DFT results

| Crystal | Symmetry | Method | Incompressibility [GPa] | measured |
|---|---|---|---|---|
| MgCd3S2Se2 | P3m1 | PET-OMAD-S (machine-learned potential) | 53 | - |
| AlGa2N4Sc | Pm | DFT (PBE) | 164 | - |
| β-GaN | - | DFT (LDA) | 201 | GaN (hexagonal, P63mc): bulk modulus 188 GPa |
| SeTeZn2 | P-6m2 | MACE-MPA-0 (machine-learned potential) | 62 | - |